crystal  system  theory  remark  result
gaseous HfMeF3  name: trifluoro(methyl)hafnium  ωB97M-V//ωB97X-D3(BJ)  not checked against measurements  ionisation energy (vertical) 11.02 eV; adiabatic ionisation energy 10.04 eV; EA_adiab 0.07 eV; vertical detachment energy (VDE) of the anion 1.48 eV
gaseous TaCl(OH)  name: chloro(hydroxo)tantalum  B2GP-PLYP-D3(BJ)//ωB97X-D3(BJ)  not checked against measurements; a ground state's spin is unsure  ionisation energy (vertical) 7.47 eV; adiabatic ionisation energy 7.21 eV; E(neutral) − E(anion) with both at the neutral equilibrium geometry 1.07 eV; EA_adiab 1.10 eV; vertical detachment energy (VDE) of the anion 1.13 eV